DFT results

Within r2SCAN, the recoil ejection of Cl from the surface of chlorinated monoclinic HfO2(-111), with 2.3 terminal Cl and 6.9 bridging Cl per nm² (kick along the outward normal to the Cl atom, which has 2 Cl-Hf bonds to the surface and lies 0.69 Å below the highest atom, 1.31 nm² cell at 0 K) is found to have a mean length of its Cl-Hf bonds to the surface (before the kick) of 2.56 Å, a Bader charge of the kicked Cl (before the kick) of -0.64 e and a mean Bader charge of the Hf bonded to it (before the kick) of 2.57 e.